Computed values

r²SCAN run on alpha-PbO2-type SnO2 (Pbcn), temperature: 300, grain: 20 finished: lattice thermal conductivity κL in the c direction at room temperature from the phonon BTE with the r2SCAN functional = 31.33 W m⁻¹ K⁻¹ [observed: SnO2 (tetragonal, P42/mnm): thermal conductivity 51.4 W/(m K) (single crystal, along c, 298 K, laser flash)]
r²SCAN run on calcite-type GaBO3, temperature: 300, grain: 20 finished: lattice thermal conductivity κL in the c direction at room temperature from the phonon BTE with the r2SCAN functional = 17.53 W m⁻¹ K⁻¹
r2SCAN+D4 run on ZrI2 (P63/mmc), temperature: 300 finished: lattice thermal conductivity κL in the c direction at room temperature from the phonon BTE with the r2SCAN functional = 0.93 W m⁻¹ K⁻¹
r2SCAN+rVV10 run on AuAlGeTe4 (I-4), temperature: 300 finished: lattice thermal conductivity κL in the c direction at room temperature from the phonon BTE with the r2SCAN functional = 1.25 W m⁻¹ K⁻¹
r²SCAN run on ZrSnO4 (Cmmm), temperature: 300 finished: lattice thermal conductivity κL in the c direction at room temperature from the phonon BTE with the r2SCAN functional = 39.44 W m⁻¹ K⁻¹
r²SCAN run on phenakite-type Be2GeO4, temperature: 300 finished: lattice thermal conductivity κL in the c direction at room temperature from the phonon BTE with the r2SCAN functional = 43.06 W m⁻¹ K⁻¹, κ_lat/α_linear (r2SCAN, 300 K) = 11.08 MW/m
r2SCAN+rVV10 run on NaSnP (P63mc), temperature: 300 finished: lattice thermal conductivity κL in the c direction at room temperature from the phonon BTE with the r2SCAN functional = 1.69 W m⁻¹ K⁻¹
r²SCAN run on ZnWN2 (P63mc), temperature: 300 finished: lattice thermal conductivity κL in the c direction at room temperature from the phonon BTE with the r2SCAN functional = 11.76 W m⁻¹ K⁻¹
r²SCAN run on ordered Mg0.25Zn0.75S (P-43m), temperature: 300 finished: lattice thermal conductivity κL in the c direction at room temperature from the phonon BTE with the r2SCAN functional = 19.12 W m⁻¹ K⁻¹, lattice thermal conductivity enhancement on isotopic purification at room temperature (r2SCAN) = 3.7 %
r²SCAN run on Mg2SnAs2Se (I-4m2), temperature: 300 finished: lattice thermal conductivity κL in the c direction at room temperature from the phonon BTE with the r2SCAN functional = 9.17 W m⁻¹ K⁻¹
r2SCAN+rVV10 run on ordered K0.5Na0.5AlSb4 (Pmn21), temperature: 300 finished: lattice thermal conductivity κL in the c direction at room temperature from the phonon BTE with the r2SCAN functional = 0.47 W m⁻¹ K⁻¹
r²SCAN run on MgAl2SiAs4 (I-42m), temperature: 300 finished: lattice thermal conductivity κL in the c direction at room temperature from the phonon BTE with the r2SCAN functional = 37.26 W m⁻¹ K⁻¹
r2SCAN+rVV10 run on Nb2RuS6 (Cm), temperature: 300 finished: lattice thermal conductivity κL in the c direction at room temperature from the phonon BTE with the r2SCAN functional = 6.88 W m⁻¹ K⁻¹
r²SCAN run on BeP2N4 (R-3), temperature: 300, grain: 20 finished: lattice thermal conductivity κL in the c direction at room temperature from the phonon BTE with the r2SCAN functional = 122.61 W m⁻¹ K⁻¹
r²SCAN run on GeRe2O6 (P-31m), temperature: 300 finished: lattice thermal conductivity κL in the c direction at room temperature from the phonon BTE with the r2SCAN functional = 34.48 W m⁻¹ K⁻¹
r²SCAN run on Cs3Al3OSe4S (P-1), temperature: 300 finished: lattice thermal conductivity κL in the c direction at room temperature from the phonon BTE with the r2SCAN functional = 0.70 W m⁻¹ K⁻¹